PBE0-D3(BJ)//ωB97X-D3(BJ) predicts that neutral loss of CO on electron ionization of gaseous MoCl(CO)5 (products: MoCl(CO)4⁺ + CO + 2 e⁻) (remark: not checked against measurements; a ground state's spin is unsure) has a reaction threshold energy from thermochemistry at 0 K of 9.21 eV.

ωB97M-V//ωB97X-D3(BJ) predicts that GaCl2⁻ formation through loss of neutral NSi2H6 in DEA to gaseous GaCl2(NSi2H6) (remark: not checked against measurements) has a reaction threshold energy from thermochemistry at 0 K of 0.78 eV.